{"formula": "Sn5Ge2Si5", "sg": "P1", "case": "Tl substituting for Sn (site 1 of 5), 1 in 10", "xc": "SevenNet-l3i5 (machine-learned potential)", "substitutional energy [eV]": 0.61}
{"formula": "CdZn₅Se₃Te₃", "sg": "Cm", "case": "gold dopant on a zinc site (Au_Zn) (site 3 of 5), on 1 of 15 sublattice sites", "xc": "DFT (PBEsol)", "substitutional energy [eV]": 1.81}
{"formula": "YAgCu", "sg": "I4mm", "case": "scandium dopant on an yttrium site (Sc_Y), on 1 of 9 sublattice sites", "xc": "DFT (r2SCAN)", "substitutional energy [eV]": 0.03}
{"formula": "ordered SnS₀.₇₅Se₁.₂₅", "sg": "P3m1", "case": "iodine dopant on a selenium site (I_Se) (site 2 of 5), on 1 of 15 sublattice sites", "xc": "rev-vdW-DF2", "remark": "doubtful", "substitutional energy [eV]": -0.13}
{"formula": "Mg₃Sc₂Ru", "sg": "P4/mmm", "case": "calcium dopant on a magnesium site (Ca_Mg) (next to 12 Mg), on 1 of 27 sublattice sites", "xc": "DFT (PBEsol)", "substitutional energy [eV]": 0.11}
{"formula": "4H-tin(IV) sulfide", "case": "chromium dopant on a tin site (Cr_Sn), on 1 of 8 sublattice sites", "xc": "r2SCAN+rVV10", "substitutional energy [eV]": -0.11}
{"formula": "Mg₄IrNiIn₂", "sg": "P6̄m2", "case": "manganese dopant on a magnesium site (Mn_Mg) (next to 3 In, 3 Ir, 4 Mg and 1 Ni), on 1 of 16 sublattice sites", "xc": "hybrid DFT (HSE06)", "remark": "doubtful: it includes the strain energy of another functional's geometry", "substitutional energy [eV]": 0.16}
{"formula": "Hf₆ZrN₇", "sg": "C2/m", "case": "carbon dopant on a nitrogen site (C_N) (site 3 of 4), on 1 of 21 sublattice sites", "xc": "r2SCAN+rVV10", "remark": "doubtful: it includes the strain energy of another functional's geometry", "substitutional energy [eV]": 1.10}
{"formula": "Sc3RuCo2Sn3", "sg": "P-62m", "case": "In substituting for Sn, 1 in 9", "xc": "hybrid DFT (HSE06)", "remark": "doubtful: it includes the strain energy of another functional's geometry", "substitutional energy [eV]": -1.01}
{"formula": "Ba₂IrGaN", "sg": "P4/mmm", "case": "strontium dopant on a barium site (Sr_Ba), on 1 of 12 sublattice sites", "xc": "r2SCAN+SOC", "substitutional energy [eV]": 0.01}
{"formula": "Hf₂Ge", "sg": "I4/mcm", "case": "titanium dopant on a hafnium site (Ti_Hf), on 1 of 16 sublattice sites", "xc": "DFT (r2SCAN)", "substitutional energy [eV]": 0.30}
{"formula": "Hf₆FeTe₂", "sg": "P31m", "case": "chlorine dopant on a tellurium site (Cl_Te), on 1 of 6 sublattice sites", "xc": "PET-OMAD-S (machine-learned potential)", "remark": "doubtful: the cell isn't fully relaxed", "substitutional energy [eV]": 1.08}
{"formula": "Au2GaTe3", "sg": "Cc", "case": "Br substituting for Te (site 3 of 3), 1 in 18", "xc": "DFT (r2SCAN)", "substitutional energy [eV]": -0.53}
{"formula": "sanmartinite (zinc tungsten oxide)", "case": "calcium dopant on a zinc site (Ca_Zn), on 1 of 4 sublattice sites", "xc": "r2SCAN+D3(BJ)", "substitutional energy [eV]": -3.82}
{"formula": "Ag₂HgGeSTe₃", "sg": "Cm", "case": "chlorine dopant on a sulfur site (Cl_S), on 1 of 4 sublattice sites", "xc": "N12", "remark": "doubtful: it includes the strain energy of another functional's geometry", "substitutional energy [eV]": -0.22}
{"formula": "MnAl (manganese aluminum)", "sg": "P4/mmm", "case": "antimony dopant on an aluminum site (Sb_Al), on 1 of 16 sublattice sites", "xc": "DFT (PBEsol)", "substitutional energy [eV]": 1.19}